Calculated properties

AlCuFeTi (F-43m), neutral Cu antisite on the Fe site (Cu_Fe), 32-site supercell by HSE06 → near-Fermi-level density of states (DOS, window half-width ≈ 0.4 eV) 0.554 states/eV per atom
Cu4Pt3 (R3) by LDA → near-Fermi-level density of states (DOS, window half-width ≈ 0.4 eV) 0.705 states/eV per atom
Y3N2 (R-3m), neutral interstitial C atom (C_i), 35-site supercell by LDA → near-Fermi-level density of states (DOS, window half-width ≈ 0.4 eV) 0.539 states/eV per atom
In8FeLa2 (P4/mmm), Ni dopant on a Fe site (Ni_Fe), 1/4 substitution by r2SCAN+rVV10 (remark: not the ground state) → near-Fermi-level density of states (DOS, window half-width ≈ 0.4 eV) 0.460 states/eV per atom, spin polarization near E_F -8.73 %, largest atomic spin magnetic moment 2.671 Bohr magnetons
CaPtSi (P213), Ga substituting for Si, 1 in 16 by mBEEF → near-Fermi-level density of states (DOS, window half-width ≈ 0.4 eV) 0.282 states/eV per atom
CuFe2ScZr2 (I4mm) by r2SCAN (remark: doubtful: the average over energy may be far from the value at the Fermi level itself, and can even change the other way) → near-Fermi-level density of states (DOS, window half-width ≈ 0.4 eV) 0.600 states/eV per atom
BiAu2Pd2 (P4/mbm), In dopant on an Au site (In_Au), 1/12 substitution by r2SCAN → near-Fermi-level density of states (DOS, window half-width ≈ 0.4 eV) 0.387 states/eV per atom
Al2La3 (P4/mbm), Zr dopant on a La site (Zr_La) (6-fold site), 1/18 substitution by r2SCAN+SOC → near-Fermi-level density of states (DOS, window half-width ≈ 0.4 eV) 1.110 states/eV per atom
BiZr2Sc2As (I4mm) by PBEsol → near-Fermi-level density of states (DOS, window half-width ≈ 0.4 eV) 0.832 states/eV per atom
CoHf6P2 (P31m) by PBEsol → near-Fermi-level density of states (DOS, window half-width ≈ 0.4 eV) 0.698 states/eV per atom
Co2Ni2InSb (P-6m2), neutral In vacancy, 36-atom cell by TM (remark: not the ground state) → near-Fermi-level density of states (DOS, window half-width ≈ 0.4 eV) 0.854 states/eV per atom, spin polarization near E_F -41.57 %, largest atomic spin magnetic moment 1.371 Bohr magnetons
TaHf4Se10 (P-1), Nb dopant on a Hf site (Nb_Hf) (site 1 of 2), 1/8 substitution by optB86b-vdW → near-Fermi-level density of states (DOS, window half-width ≈ 0.4 eV) 0.336 states/eV per atom
Pu3Al (P4mm), Sn substituting for Al, 1 in 8 by TASK → near-Fermi-level density of states (DOS, window half-width ≈ 0.4 eV) 1.871 states/eV per atom, spin polarization near E_F -1.66 %, total magnetic moment per cell 0.286 Bohr magnetons, largest atomic spin magnetic moment 5.057 Bohr magnetons
PtY6Te3S2 (C2/m) by mBEEF → near-Fermi-level density of states (DOS, window half-width ≈ 0.4 eV) 0.413 states/eV per atom
Al2Ga2N3As (Cm), neutral Al antisite on the Ga site (Al_Ga) (site 4 of 4), 32-site supercell by r2SCAN+SOC → near-Fermi-level density of states (DOS, window half-width ≈ 0.4 eV) 0.040 states/eV per atom
HfTi3C2N2 (P4mm) by r2SCAN+rVV10 → near-Fermi-level density of states (DOS, window half-width ≈ 0.4 eV) 0.271 states/eV per atom
Ir8Mn (I4/mmm), neutral interstitial N atom (N_i), 27-site supercell by mBEEF → near-Fermi-level density of states (DOS, window half-width ≈ 0.4 eV) 0.864 states/eV per atom, spin polarization near E_F 12.55 %, total magnetic moment per cell 5.108 Bohr magnetons, largest atomic spin magnetic moment 3.204 Bohr magnetons
MoSnS2Se2 (P1), Sb dopant on a S site (Sb_S) (site 1 of 4), 1/12 substitution by r2SCAN+rVV10 → near-Fermi-level density of states (DOS, window half-width ≈ 0.4 eV) 0.304 states/eV per atom
Pd7Cu4Ga (P-3m1) by HISS → near-Fermi-level density of states (DOS, window half-width ≈ 0.4 eV) 0.243 states/eV per atom
TaTiBa2O6 (Fm-3m), Hf dopant on a Ta site (Hf_Ta), 1/4 substitution by r2SCAN → near-Fermi-level density of states (DOS, window half-width ≈ 0.4 eV) 0.221 states/eV per atom
Pd2Co5Fe3 (P3m1) by PBEsol+SOC → near-Fermi-level density of states (DOS, window half-width ≈ 0.4 eV) 1.231 states/eV per atom, largest atomic spin magnetic moment 2.708 Bohr magnetons, largest magnitude of the atomic orbital moment μ_L 0.101 Bohr magnetons
B2 FeCo (Pm-3m), Sc dopant on a Co site (Sc_Co), 6.25% Sc-doped by r2SCAN → near-Fermi-level density of states (DOS, window half-width ≈ 0.4 eV) 0.387 states/eV per atom, spin polarization near E_F -27.01 %, total magnetic moment per cell 72.68 Bohr magnetons, largest atomic spin magnetic moment 3.076 Bohr magnetons
SnGe9 (Imm2) by EV93 → near-Fermi-level density of states (DOS, window half-width ≈ 0.4 eV) 0.024 states/eV per atom
GaZn3Y3La (R3m) by rVV10 → near-Fermi-level density of states (DOS, window half-width ≈ 0.4 eV) 0.877 states/eV per atom